Calculated properties

Calculations on electrons as charge carriers in scheelite-type calcium selenate with r2SCAN+SOC yield a thermoelectric power at 600 K and a carrier density of 1e+18 cm⁻³ of -510 μV K⁻¹, a thermoelectric power at 600 K and a carrier density of 1e+19 cm⁻³ of -314 μV K⁻¹, a thermoelectric power at 600 K and a carrier density of 1e+20 cm⁻³ of -137 μV K⁻¹ and a thermoelectric power at 600 K and a carrier density of 1e+21 cm⁻³ of -48 μV K⁻¹.

With r2SCAN, we obtain for ZrNi₂Si₂ (zirconium nickel silicide) (I4/mmm) a 1D u_rms(Zr) at 298 K of 0.067 angstrom, a 1D u_rms(Ni) at 298 K of 0.070 angstrom and a 1D u_rms(Si) at 298 K of 0.067 angstrom.

With r2SCAN+U and HSE06, we obtain for TlCoF₃ (thallium cobalt fluoride) (Pm3̄m) a wavenumber of the most intense infrared band of 190 cm⁻¹, an integrated intensity of the strongest infrared absorption band of 658 km/mol, a total integrated IR intensity of 1308 km/mol and a frequency of the highest polar LO mode of 446 cm⁻¹.

With HSE06, we obtain for holes in zircon-type holmium orthovanadate a thermoelectric power at 600 K and a carrier density of 1e+18 cm⁻³ of 819 μV K⁻¹, a thermoelectric power at 600 K and a carrier density of 1e+19 cm⁻³ of 621 μV K⁻¹, a thermoelectric power at 600 K and a carrier density of 1e+20 cm⁻³ of 424 μV K⁻¹ and a thermoelectric power at 600 K and a carrier density of 1e+21 cm⁻³ of 236 μV K⁻¹.